First-principles data

[LAK on r2SCAN geometries] a-InGaZnO₄ model prepared by cooling at 270 K/ps, O atom (bonded to 3 In; 2.91 Å from the defect) at an O vacancy (charge 0; the missing O was bonded to 2 In, 1 Ga and 1 Zn; nearest metals Ga at 1.6 Å, In at 1.9 Å, Zn at 2.0 Å, In at 2.3 Å and In at 3.6 Å) (remark: such values missed their lab check; a learned potential made the glass): nuclear quadrupole coupling constant C_Q of ¹⁷O = 3.57 MHz
[LAK on r2SCAN geometries] amorphous mixed oxide of indium, gallium and zinc in the atomic proportions 2:1:1, O atom (bonded to 2 In, 1 Ga and 1 Zn at 1.91 to 2.17 Å), defect-free quenched configuration #2 (remark: such values missed their lab check; a learned potential made the glass): nuclear quadrupole coupling constant C_Q of ¹⁷O = -3.01 MHz
[r2SCAN with semicore states] amorphous mixed oxide of indium, gallium and zinc in the atomic proportions 2:2:1, O atom (bonded to 2 In and 2 Zn at 1.97 to 2.27 Å), defect-free quenched configuration #1 (remark: such values missed their lab check; a learned potential made the glass): nuclear quadrupole coupling constant C_Q of ¹⁷O = -1.52 MHz
[HSE06 on r2SCAN geometries] amorphous In-Ga-Zn oxide (In:Ga:Zn = 3:1:2), O atom (bonded to 2 In and 2 Zn at 1.95 to 2.17 Å), defect-free, quenched sample 7 (remark: such values missed their lab check; a learned potential made the glass): nuclear quadrupole coupling constant C_Q of ¹⁷O = 1.65 MHz
[HSE06 on r2SCAN geometries] amorphous mixed oxide of indium, gallium and zinc in the atomic proportions 10:1:1, O atom (bonded to 4 In at 2.16 to 2.22 Å), defect-free quenched configuration #4 (remark: such values missed their lab check; a learned potential made the glass): nuclear quadrupole coupling constant C_Q of ¹⁷O = 2.59 MHz
[HSE06 on r2SCAN geometries] amorphous In-Zn mixed oxide with a molar In-to-Zn ratio of 1:2, O atom (bonded to 1 In and 3 Zn; 3.48 Å from the defect) at interstitial H (charge -1; as a hydroxyl; nearest metals Zn at 2.5 Å, Zn at 2.5 Å, In at 2.5 Å, Zn at 2.6 Å and Zn at 2.8 Å) (remark: such values missed their lab check; a learned potential made the glass; metals trap two of the electrons, and in HSE06 such forms are almost never as stable as charge +1): nuclear quadrupole coupling constant C_Q of ¹⁷O = 2.26 MHz
[LAK on r2SCAN geometries] amorphous In-Zn mixed oxide with a molar In-to-Zn ratio of 1:3, O atom (bonded to 1 In and 4 Zn; 2.92 Å from the defect) at an O vacancy holding one H (charge +1; as H on metal; the missing O was bonded to 2 In and 2 Zn; nearest metals Zn at 1.8 Å, In at 2.2 Å, In at 2.4 Å, Zn at 2.6 Å and Zn at 3.0 Å) (remark: such values missed their lab check; a learned potential made the glass): nuclear quadrupole coupling constant C_Q of ¹⁷O = 2.18 MHz
[r²SCAN] amorphous mixed oxide of indium, gallium and zinc in the atomic proportions 5:1:6, O atom (bonded to 1 In and 3 Zn at 1.99 to 2.25 Å), defect-free quenched configuration #4 (remark: such values missed their lab check; a learned potential made the glass): nuclear quadrupole coupling constant C_Q of ¹⁷O = -1.30 MHz, electric field gradient asymmetry parameter = 0.76
[HSE06 on r2SCAN geometries] amorphous In-Ga-Zn oxide (In:Ga:Zn = 4:2:3), O atom (bonded to 2 In and 2 Ga at 1.88 to 2.44 Å), defect-free, quenched sample 5 (remark: such values missed their lab check; a learned potential made the glass): nuclear quadrupole coupling constant C_Q of ¹⁷O = 4.72 MHz
[r²SCAN] amorphous mixed oxide of indium, gallium and zinc in the atomic proportions 5:1:3, O atom (bonded to 1 In, 1 Ga and 1 Zn; 2.84 Å from the defect) at an O vacancy holding one H (charge +1; as H on metal; the missing O was bonded to 2 In, 1 Ga and 1 Zn; nearest metals Ga at 2.0 Å, In at 2.3 Å, In at 2.5 Å, Zn at 2.5 Å and In at 3.4 Å) (remark: such values missed their lab check; a learned potential made the glass): nuclear quadrupole coupling constant C_Q of ¹⁷O = 4.94 MHz, electric field gradient asymmetry parameter = 0.22